When the reaction Ru(EtCp)(dmpd)* + O* → Ru(cyclo[C(CH2CH3)CCHCHCH])(dmpd)* + OH* on Ru(10-15) (dmpd: 2,4-dimethylpentadienyl) is calculated with harmonic transition-state theory on optB88-vdW//rev-vdW-DF2 (remark: the same calculation in rev-vdW-DF2 missed its lab check on barriers; an adsorbate's ring lies on the surface, and has nearly left its metal; the barrier may be far too high, as the path may not begin at the reactant's lowest pose), the log10 of the reverse reaction rate per site in s⁻¹ at unit coverages and 300 °C is -8.4. When the reaction RhCp(CO)2* + O* → Rh(CO)2* + cyclo[CH(O)CHCHCHCH]* on Rh(111) is calculated with harmonic transition-state theory on rev-vdW-DF2 (remark: this method missed its lab check on barriers; a ligand is bound by another atom than usual; only an estimate, as no saddle converged), the log10 of the reverse reaction rate per site in s⁻¹ at unit coverages and 300 °C is -1.1.